Simulation summary

We ran r2SCAN+U on tetragonal Ba4Fe2O7 [P4/mmm, No. 123] and found that its magnetic moment per atom is 0.00 μ_B/atom.

We ran r2SCAN+rVV10 on RaSrI4 [P4/mmm] and found that its magnetic moment per atom is 0.00 μ_B/atom.

We ran r2SCANh on hexagonal CaMgS2 [P6_3mc, No. 186] and found that its magnetic moment per atom is 0.00 μ_B/atom.

When orthorhombic NaLi2AuO2 [Ibam, No. 72] is calculated with HSE06+D3, the magnetic moment per atom is 0.00 μ_B/atom.

We ran r²SCAN on triclinic Li2Sr6Cr2ON8 [P-1, No. 2] and found that its magnetic moment per atom is 0.00 μ_B/atom.

We ran PBE on orthorhombic DyNiB4 [Imma, No. 74] (remark: 4f moments left out) and found that its magnetic moment per atom is 0.00 μ_B/atom.

We ran r2SCAN+rVV10 on monoclinic KSbS3 [C2/c, No. 15] and found that its magnetic moment per atom is 0.00 μ_B/atom.

We ran r²SCAN on orthorhombic K4Mn5Fe3As8 [C222, No. 21] and found that its magnetic moment per atom is 0.01 μ_B/atom.

When hexagonal NaRh3B2 [P6/mmm, No. 191] is calculated with r²SCAN, the magnetic moment per atom is 0.00 μ_B/atom.

We ran PBE on monoclinic AgMo6Te6 [C2/m, No. 12] and found that its magnetic moment per atom is 0.00 μ_B/atom.

We ran HSEsol on CsAlSn2Te6 [P1] and found that its magnetic moment per atom is 0.00 μ_B/atom.

We ran HSE06 on CdMnS2 [R3m] and found that its magnetic moment per atom is 0.00 μ_B/atom.

When hexagonal TlYTe2 [P6_3/mmc, No. 194] is calculated with r2SCAN+rVV10, the magnetic moment per atom is 0.00 μ_B/atom.

We ran r2SCAN+U on monoclinic Ca14Fe4O19 [C2/m, No. 12] and found that its magnetic moment per atom is 0.00 μ_B/atom.

We ran r2SCAN+rVV10 on chalcopyrite-type BeSiP2 and found that its magnetic moment per atom is 0.00 μ_B/atom.

We ran HSEsol on hexagonal Zr2BrCl3 [P-6m2, No. 187] and found that its magnetic moment per atom is 0.00 μ_B/atom.

When tetragonal Fe2OBr [P4/mmm, No. 123] is calculated with r2SCAN+rVV10, the magnetic moment per atom is 0.00 μ_B/atom.

When Sc2Ir5B3 [P4/mbm] is calculated with PBE, the magnetic moment per atom is 0.00 μ_B/atom.

When orthorhombic NiAl3 [Pnma, No. 62] is calculated with r²SCAN, the magnetic moment per atom is 0.00 μ_B/atom.

We ran PBE on hexagonal GdZrTl [P6_3/mmc, No. 194] and found that its magnetic moment per atom is 2.87 μ_B/atom.

When orthorhombic SbI3Cl6 [Pmmn, No. 59] is calculated with HSEsol, the magnetic moment per atom is 0.00 μ_B/atom.

We ran r²SCAN on Zr3Ti2Al3 [P63/mcm] and found that its magnetic moment per atom is 0.00 μ_B/atom.

When Mn2VSn [Fm-3m] is calculated with PBEsol, the magnetic moment per atom is 0.24 μ_B/atom.

We ran r2SCAN+U on rhombohedral MgCoF6 [R-3, No. 148] and found that its magnetic moment per atom is 0.00 μ_B/atom.

When tetragonal FeCo3P2 [P4mm, No. 99] is calculated with r²SCAN, the magnetic moment per atom is 0.00 μ_B/atom.

We ran r2SCAN+rVV10 on tetragonal As2SO4F4 [P-4, No. 81] and found that its magnetic moment per atom is 0.00 μ_B/atom.

We ran r²SCAN on tetragonal EuCuF4 [I4/mcm, No. 140] and found that its magnetic moment per atom is 1.00 μ_B/atom.

When monoclinic Rb3Co2O5 [C2/m, No. 12] is calculated with r2SCAN+U, the magnetic moment per atom is 0.00 μ_B/atom.

We ran r²SCAN on tetragonal NiSbO4 [I4_1md, No. 109] and found that its magnetic moment per atom is 0.17 μ_B/atom.

We ran r2SCANh on orthorhombic Sr3GeH2 [Cmcm, No. 63] and found that its magnetic moment per atom is 0.00 μ_B/atom.

We ran r²SCAN on orthorhombic antiperovskite Ca3PN and found that its magnetic moment per atom is 0.00 μ_B/atom.

We ran PBE on CeMgAg2 [Fm-3m] and found that its magnetic moment per atom is 0.00 μ_B/atom.